{"compound": "TiSi2", "space_group": "Fddd", "system": "P in an interstitial position, another low site, P takes a site of Si and pushes that atom out, P next to 3 Si and 4 Ti, host Si displaced off the lattice sites, 0.44 Å from the nearest ideal Si site", "method": "r2SCAN+rVV10 on rescaled r2SCAN geometries", "remark": "not checked against measurements; a lower, broken-up form of the interstitial isn't counted", "relative energy (above r2SCAN's most stable site, which has P next to 4 Si and 4 Ti, host Si displaced off the lattice sites; without zero-point energy) [eV]": 0.03}
{"compound": "Ta2N", "space_group": "P-31m", "system": "H in an interstitial position, additional low-energy H_i geometry, neighbours Ta ×6 and N ×2, nearest pristine-lattice Ta site at 2.14 Å", "method": "RPBE on rescaled r2SCAN geometries", "remark": "not checked against measurements", "relative energy E_rel with respect to the site most favoured by r2SCAN (H with 6 Ta and 2 N neighbours, no zero-point correction) [eV]": 0.06}
{"compound": "Al3Ti", "space_group": "I4/mmm", "system": "H in an interstitial position, additional low-energy H_i geometry, neighbours Al ×3 and Ti ×2, nearest pristine-lattice Al site at 1.72 Å", "method": "r2SCAN+rVV10 on rescaled r2SCAN geometries", "remark": "not checked against measurements", "relative energy E_rel with respect to the site most favoured by r2SCAN (H with 1 Ti and 4 Al neighbours, no zero-point correction) [eV]": 0.21}
{"compound": "Ni2Si", "space_group": "Pnma", "system": "interstitial H, another low site, H next to 3 Ni and 2 Si, 1.58 Å from the nearest ideal Ni site", "method": "r²SCAN", "remark": "not checked against measurements", "relative energy E_rel with respect to the site most favoured by r2SCAN (H with 5 Ni and 1 Si neighbours, no zero-point correction) [eV]": 0.24}